Calculated properties

monoclinic hafnium dioxide (No. 14), S–In complex (S_O–In_Hf), charge -1, on the O site with 3 Hf at 2.04 to 2.14 Å, atom: S with 1 In at 2.32 Å, 4 Hf at 2.41 to 3.10 Å and 6 O at 2.71 to 2.93 Å, part of the defect by r2SCAN => ground-state Bader charge of S -1.05 e
additional beryllium atom in the amorphous W36Si14N50 matrix, relaxed from the largest voids, site-averaged by r2SCAN (remark: a learned potential made the glass) => atomic magnetic moment of Be at the saddle of the minimum-barrier hop 0 μB, nearest-neighbor distance of Be at the saddle point of the lowest-barrier hop 1.60 Å